Q: What does SCAN give for MgIn₃ (space group Pm-3m, No. 221) (remark: doubtful: it includes the strain energy of another functional's geometry)?
A: The formation energy from the elements is -0.10 eV/atom.

Q: What does PET-OMat-S (machine-learned potential) give for FeIr3Sn4 (space group R3) (remark: not the ground state)?
A: The formation energy from the elements is 0.00 eV/atom.

Q: What does PET-OMat-S+D3(BJ) (machine-learned potential) give for ordered HfS₀.₅Se₁.₅ (space group P3m1, No. 156)?
A: The formation energy from the elements is -1.43 eV/atom.

Q: What does revTPSS give for NbBGe₂ (space group R3m, No. 160) (remark: doubtful: it includes the strain energy of another functional's geometry)?
A: The formation energy from the elements is 0.06 eV/atom.

Q: What does DFT-LDA give for Ti6AlSiC4 (space group P-6m2)?
A: The formation energy from the elements is -0.89 eV/atom.

Task: estimate the DFT (PBEsol) result for KYSn2O6 (space group I-42m).
Answer: formation energy from the elements -2.16 eV/atom

Q: What does RPBE give for TaNbC2 (space group P4/mmm)?
A: The formation energy from the elements is -0.65 eV/atom.

Task: estimate the DFT (PBEsol) result for ScAl₅N₆ (space group P3m1, No. 156).
Answer: formation energy from the elements -1.48 eV/atom